Simulation summary

[r2SCAN+rVV10] antipolar orthorhombic (Pbca) Hf0.5Zr0.5O2 with Er on 6.25% of the cation sites and compensating vacancies on 1.56% of the O sites, stress-free, one quasi-random Hf15Zr15Er2O63 cell (remark: not checked against measurements): energy difference from the polar Pca2_1 phase, E − E(Pca2_1) = -13.1 meV per formula unit
[r²SCAN] amorphous In-Ga-Zn oxide (In:Ga:Zn = 1:2:1), O atom (bonded to 1 In, 1 Ga and 2 Zn; 2.77 Å from the defect) at interstitial H (charge -1; as H on metal; nearest metals Ga at 1.7 Å, Zn at 1.7 Å, Ga at 2.5 Å, Zn at 2.7 Å and Ga at 3.0 Å) (remark: not checked against measurements; a learned potential made the glass; usually not the lowest form at this charge; includes a lasting rearrangement of the glass; without the cell's charged background, about 0.2 eV higher per unit of positive charge; with the core hole its sign may differ): initial-state chemical shift of the O 1s binding energy from its mean in the defect-free film = 0.17 eV, O 1s BE shift (initial state only, same atom, defective minus pristine) = 0.20 eV
[LDA] cation-deficient rocksalt ZnO with 2.08% Ti and 2.08% compensating vacancies on the cation sublattice, cell and ions relaxed to zero stress, single Zn46TiO48 SQS cell (remark: not checked against measurements): lattice constant a = 4.212 Å
[PBEsol] O-deficient t-Hf0.25Zr0.75O2 (P42/nmc) with 4.69% of O sites vacant and uncompensated, cell and ions relaxed to zero stress, single Zr24Hf8O61 SQS cell (remark: not checked against measurements): smallest pseudocubic lattice constant = 5.053 Å, middle pseudocubic lattice parameter = 5.061 Å, largest pseudocubic lattice parameter = 5.157 Å
[r²SCAN] cubic diamond (C), substitutional Os, spin-polarized, total moment 0 μB at charge state 0 and 1 μB at charge state -1 (remark: one charge would lose its carrier to a band; such values missed their lab check): energy released on relaxing charge state 0 from the equilibrium geometry of charge state -1 to its own = 0.27 eV, Huang–Rhys factor on the q = 0 potential energy surface, starting from the q = -1 structure = 9.3, effective harmonic phonon energy of the q = 0 potential energy curve in the 0/-1 configuration coordinate diagram = 29 meV, energy released on relaxing charge state -1 from the equilibrium geometry of charge state 0 to its own = 0.11 eV, Huang–Rhys factor on the q = -1 potential energy surface, starting from the q = 0 structure = 4.7, effective harmonic phonon energy of the q = -1 potential energy curve in the 0/-1 configuration coordinate diagram = 23 meV
[rev-vdW-DF2//r2SCAN+rVV10] otherwise bare AlN(10-10), reaction H* + H* → H2(g) (recombinative desorption) at two bonded surface atoms (Al-H and N-H), 1.23 nm² simulation cell (remark: not checked against measurements): reaction energy including product desorption = 1.56 eV, ΔE(ads. products), pre-desorption reaction energy = 1.35 eV, energy needed to release the adsorbed product into the gas phase = 0.21 eV
[rev-vdW-DF2] AlH2(CH3O) on Al-terminated Al3Ta(110) (remark: this method missed its lab check): adsorption energy (negative values indicate binding) = -2.49 eV, formation energy ΔEf with respect to solid aluminum and gaseous CH4, H2O and H2 = -1.24 eV
[rev-vdW-DF2] O elimination from cyclo[CH(O)CH2CH2CHCHCH]* on Ru(10-15) to give chd* + O*, chd: 1,3-cyclohexadiene: dTS(O-C), breaking bond = 1.86 Å, imaginary frequency of the transition state (magnitude, rigid slab) = 410 1/cm, net Bader charge of the adsorbate at the transition state = -0.80 e, E_ZPE(TS) − E_ZPE(IS) = -0.06 eV
[ωB97X-D3(BJ)] transition state of the gas-phase protolysis Ir(acac)(CO)2 + N2H4 → Ir(NH2NH)(CO)2 + Hacac, singlet path; Hacac: acetylacetone (enol), acac: acetylacetonate: length of the developing hydrogen–oxygen bond = 0.99 Å, H–O Mayer bond order (forming bond) = 0.82
[r2SCAN+rVV10] tetragonal (P42/nmc) ZrO2 with Gd on 3.12% of the cation sites and Ta on 3.12% of the cation sites, stress-free, one quasi-random Zr30GdTaO64 cell: average Born effective charge of Gd = 4.07 e, average Born effective charge of Zr = 5.45 e, average Born effective charge of Ta = 6.13 e, average Born effective charge of O = -2.72 e
[RPBE ΔSCF on r2SCAN+rVV10 geometries] bare TiN(100) surface, surface Ti atom (bonded to 5 N, and to O of the adsorbate; 0.5 Å above the adsorbate-free surface's top heavy atom) beside the adsorbed product of the step RuO4 → RuO3* + O*, coverage = 0.86/nm2 (remark: its lab check passed, but had no case like this; may be in another magnetic state; the product may have lower forms): titanium 2p3/2 core-electron binding energy shift (ΔCEBE) from the same level in the substrate = 0.05 eV
[r2SCAN+rVV10] single Ti atom on freestanding 1H-WSe2 monolayer with an Se divacancy formed by removing the top and bottom Se atoms of one column, transition-state structure for through-plane migration across the sheet: distance from the sheet's mid-plane = 0.80 Å, atoms-in-molecules (AIM) charge on Ti = 1.16 e, local magnetic moment on the Ti atom from Hirshfeld partitioning = 0.00 μ_B, spin moment of the whole cell (N↑ − N↓) = 0 μ_B, shortest Ti-W distance = 2.50 Å, shortest Ti-Se distance = 2.62 Å
[r2SCAN+rVV10] pseudomorphic W on Pd(100), 2 monolayers (remark: the slab's magnetism may be an artefact): Φ = 4.91 eV, min. distance, first deposited layer to substrate palladium atoms = 2.69 Å, Bader charge q per atom, first atomic layer = 0.49 e, magnitude of the Hirshfeld spin population N↑ − N↓ per atom in the top layer = 0.00 μ_B, d-band center of the top layer relative to the Fermi level = -0.01 eV
[LDA] Ba-alloyed SrHfO3 perovskite with 4 Ba on the Sr sublattice per 8 formula units, orthorhombic Pmm2, single special quasirandom structure, stress-free, pseudocubic axes a ≤ b ≤ c (remark: the same calculation in PBEsol on the r2SCAN+rVV10 structure missed its lab check): a-axis high-frequency permittivity ε∞ = 4.59, bb component of the electronic dielectric tensor = 4.59, ε∞ along c = 4.67
[PBEsol] Si(100)-(2×1) with coadsorbed OH and H (one pair per dimer, all OH along one edge of the dimer row), band of the rock of CH2 bonded to C and N (mixed with the rock of CH3 bonded to C; the lower in wavenumber of 2 such; 3 modes per cell) at the reacting site after the step O-H* + Hf(NEtMe)4 → O-Hf(NEtMe)3* + HNEtMe, slab model with a cell area of 1.2 nm² (remark: not checked against measurements; the product may have lower forms): infrared intensity I⊥ (per cell, field perpendicular to the surface plane) = 2.0 km/mol
[rev-vdW-DF2] the reaction CH3C* → CH2C* + H* on Si-terminated MnP-type RhSi(011) (axes b < a < c) (remark: not checked against measurements): ΔEr (each adsorbed species calculated separately) = -0.04 eV